rev-vdW-DF2 gives solid Zn(Me)2 (molecular crystal, sp. gr. P21/c, Z(primitive) = 4) a mean r(Zn–C) of 1.944 Å, a shortest nonbonded H...H distance between molecules of 2.46 Å, a shortest intermolecular C···H distance of 3.09 Å, a shortest nonbonded C...C distance between molecules of 3.70 Å and a shortest nonbonded Zn...Zn distance between molecules of 3.75 Å.